Computed values

DFT-PBEsol predicts that Co2PtPdCuSi in Pmm2 (1 + 1 superlattice) has an average nearest-neighbor distance around Cu (CN = 8) of 2.414 Å.